First-principles data

TcAg3Br7 in Cm was studied in r²SCAN+rVV10, where its electron density of states mass equals 7.7 m_e, its effective density of conduction states at 300 K equals 5.4e+20 per cm³, its distance to the next conduction band of its spin equals 0.01 eV, its hole mass equals 2.1 m_e, its hole density of states mass equals 4.7 m_e and its effective density of valence states at 300 K equals 2.5e+20 per cm³.
TaTiInO6 in P-31c was studied in r2SCAN meta-GGA, where its electron density of states mass equals 1.7 m_e, its effective density of conduction states at 300 K equals 5.6e+19 per cm³, its distance to the next conduction band equals 0.37 eV, its hole mass equals 2.0 m_e, its hole density of states mass equals 7.9 m_e and its effective density of valence states at 300 K equals 5.6e+20 per cm³.
Within r2SCAN meta-GGA, cubic perovskite strontium metasilicate is found to have an electron density of states mass of 0.34 m_e, an effective density of conduction states at 300 K of 5e+18 per cm³, a distance to the next conduction band of 2.62 eV, a hole mass of 1.6 m_e, a hole density of states mass of 4.3 m_e and an effective density of valence states at 300 K of 2.2e+20 per cm³.
Sr4Hf3O10 in Cmce was studied in r2SCAN meta-GGA, where its electron density of states mass equals 1.3 m_e, its effective density of conduction states at 300 K equals 3.9e+19 per cm³, its distance to the next conduction band equals 0.00 eV, its hole mass equals 4.4 m_e, its hole density of states mass equals 6.5 m_e and its effective density of valence states at 300 K equals 4.1e+20 per cm³.
K3H5P4O14 in C2/c was studied in r2SCAN meta-GGA, where its electron density of states mass equals 0.53 m_e, its effective density of conduction states at 300 K equals 9.6e+18 per cm³, its distance to the next conduction band equals 1.83 eV, its hole mass equals 14 m_e, its hole density of states mass equals 12 m_e and its effective density of valence states at 300 K equals 1.1e+21 per cm³.
Within r²SCAN+rVV10, La2SeS2 in P-3m1 is found to have an electron density of states mass of 1.2 m_e, an effective density of conduction states at 300 K of 3.3e+19 per cm³, a distance to the next conduction band of 0.62 eV, a hole mass of 0.64 m_e, a hole density of states mass of 0.60 m_e and an effective density of valence states at 300 K of 1.2e+19 per cm³.
Sr2ZnAsP in Cmc21 was studied in r²SCAN+rVV10, where its electron density of states mass equals 0.23 m_e, its effective density of conduction states at 300 K equals 2.8e+18 per cm³, its distance to the next conduction band equals 0.57 eV, its hole mass equals 0.44 m_e, its hole density of states mass equals 0.59 m_e and its effective density of valence states at 300 K equals 1.1e+19 per cm³.
Within r2SCAN meta-GGA, Mg2KRb3H8 in P-3m1 is found to have an electron density of states mass of 1.3 m_e, an effective density of conduction states at 300 K of 3.9e+19 per cm³, a distance to the next conduction band of 0.32 eV, a hole mass of 3.4 m_e, a hole density of states mass of 3.4 m_e and an effective density of valence states at 300 K of 1.6e+20 per cm³.
DyLiSe2 in R-3m was studied in r2SCAN meta-GGA, where its electron density of states mass equals 1.1 m_e, its effective density of conduction states at 300 K equals 3.1e+19 per cm³, its distance to the next conduction band equals 2.66 eV, its hole mass equals 0.77 m_e, its hole density of states mass equals 2.1 m_e and its effective density of valence states at 300 K equals 7.8e+19 per cm³.
VTiF6 in R-3 was studied in r²SCAN+U, where its electron density of states mass equals 9.1 m_e, its effective density of conduction states at 300 K equals 6.9e+20 per cm³, its distance to the next conduction band of its spin equals 0.00 eV, its distance to the conduction bottom of the other spin equals 0.45 eV, its hole mass equals 10 m_e and its hole density of states mass equals 24 m_e.
VPuLiF6 in P-31c was studied in r²SCAN+U, where its electron density of states mass equals 33 m_e, its effective density of conduction states at 300 K equals 4.8e+21 per cm³, its distance to the next conduction band of its spin equals 0.00 eV, its hole density of states mass equals 24 m_e, its effective density of valence states at 300 K equals 3e+21 per cm³ and its distance to the next valence band of its spin equals 0.00 eV.
Within r2SCAN meta-GGA, Bi2CaO5 in Pbca is found to have an electron density of states mass of 0.59 m_e, an effective density of conduction states at 300 K of 1.1e+19 per cm³, a distance to the next conduction band of 0.05 eV, a hole mass of 8.0 m_e, a hole density of states mass of 7.4 m_e and an effective density of valence states at 300 K of 5.1e+20 per cm³.
Within r²SCAN+U, Fe2CuAgO4 in P-6m2 is found to have an electron density of states mass of 8.8 m_e, an effective density of conduction states at 300 K of 6.5e+20 per cm³, a distance to the next conduction band of its spin of 0.00 eV, a hole mass of 4.1 m_e, a hole density of states mass of 9.6 m_e and an effective density of valence states at 300 K of 7.5e+20 per cm³.
Within r²SCAN+U, PdNiMgO4 in Imma is found to have an electron density of states mass of 2.4 m_e, an effective density of conduction states at 300 K of 9.2e+19 per cm³, a distance to the next conduction band of its spin of 0.00 eV, a hole mass of 2.1 m_e, a hole density of states mass of 6.5 m_e and an effective density of valence states at 300 K of 4.1e+20 per cm³.
ScBi2AgS5 in Cmc21 was studied in r2SCAN meta-GGA, where its electron density of states mass equals 0.35 m_e, its effective density of conduction states at 300 K equals 5.1e+18 per cm³, its distance to the next conduction band equals 0.34 eV, its hole mass equals 1.9 m_e, its hole density of states mass equals 2.2 m_e and its effective density of valence states at 300 K equals 8.1e+19 per cm³.
C12S2Cl10 in C2/c was studied in r²SCAN+rVV10, where its electron density of states mass equals 1.9 m_e, its effective density of conduction states at 300 K equals 6.4e+19 per cm³, its distance to the next conduction band equals 0.05 eV, its hole mass equals 4.0 m_e, its hole density of states mass equals 5.8 m_e and its effective density of valence states at 300 K equals 3.5e+20 per cm³.
Within r2SCAN meta-GGA, strontium hafnate in R-3 is found to have an electron density of states mass of 0.46 m_e, an effective density of conduction states at 300 K of 7.9e+18 per cm³, a distance to the next conduction band of 1.06 eV, a hole mass of 3.2 m_e, a hole density of states mass of 9.6 m_e and an effective density of valence states at 300 K of 7.4e+20 per cm³.
Within r2SCAN meta-GGA, Cs2Ca2P6O18·2H2O in P21/c is found to have an electron density of states mass of 0.51 m_e, an effective density of conduction states at 300 K of 9.3e+18 per cm³, a distance to the next conduction band of 0.97 eV, a hole mass of 34 m_e, a hole density of states mass of 16 m_e and an effective density of valence states at 300 K of 1.5e+21 per cm³.
BeMgS2 in I-42d was studied in r2SCAN meta-GGA, where its electron density of states mass equals 0.41 m_e, its effective density of conduction states at 300 K equals 6.7e+18 per cm³, its distance to the next conduction band equals 1.13 eV, its hole mass equals 1.1 m_e, its hole density of states mass equals 1.5 m_e and its effective density of valence states at 300 K equals 4.8e+19 per cm³.
K4Sr2SiP4 in Cc was studied in r²SCAN+rVV10, where its electron density of states mass equals 0.36 m_e, its effective density of conduction states at 300 K equals 5.4e+18 per cm³, its distance to the next conduction band equals 1.01 eV, its hole mass equals 3.7 m_e, its hole density of states mass equals 3.0 m_e and its effective density of valence states at 300 K equals 1.3e+20 per cm³.
Within r2SCAN meta-GGA, AmYBa2O6 in Fm-3m is found to have an electron density of states mass of 26 m_e, an effective density of conduction states at 300 K of 3.4e+21 per cm³, a distance to the next conduction band of its spin of 0.00 eV, a hole mass of 4.1 m_e, a hole density of states mass of 5.0 m_e and an effective density of valence states at 300 K of 2.8e+20 per cm³.
YbKCs2Br6 in Fm-3m was studied in r²SCAN+rVV10, where its electron density of states mass equals 13 m_e, its effective density of conduction states at 300 K equals 1.2e+21 per cm³, its distance to the next conduction band of its spin equals 4.58 eV, its hole mass equals 2.6 m_e, its hole density of states mass equals 6.8 m_e and its effective density of valence states at 300 K equals 4.4e+20 per cm³.
TlAg2CrF8 in P2/m was studied in r²SCAN+U, where its electron density of states mass equals 0.74 m_e, its effective density of conduction states at 300 K equals 1.6e+19 per cm³, its distance to the next conduction band of its spin equals 1.09 eV, its hole mass equals 10 m_e, its hole density of states mass equals 14 m_e and its effective density of valence states at 300 K equals 1.3e+21 per cm³.
NpTl3Br7 in Cm was studied in r²SCAN+rVV10, where its electron density of states mass equals 11 m_e, its effective density of conduction states at 300 K equals 9.1e+20 per cm³, its distance to the next conduction band of its spin equals 0.00 eV, its distance to the conduction bottom of the other spin equals 0.94 eV, its hole mass equals 2.2 m_e and its hole density of states mass equals 2.8 m_e.